formula	symmetry	case	method	remark	result
TiGaAs	P4/nmm	-	r2SCAN	-	resistivity times mean free path, ρλ (along c) 11.42 10⁻¹⁶ Ω m²
InGaAlN3	Cm	-	HSE06	doubtful	hole mass (harmonic mean over directions) 0.507 m_e
L12 VRh3	-	[001] axis strained uniaxially by -2.4%	PET-MAD-S 1.6 (machine-learned potential)	-	energy relative to the unstrained cell 6.519 meV/atom; uniaxial stress, positive in tension -6.514 GPa
InGaZnO4	R3m	[11-20] axis strained uniaxially by -4.5%	r²SCAN+D3(BJ)	-	volume 11 Å³ per atom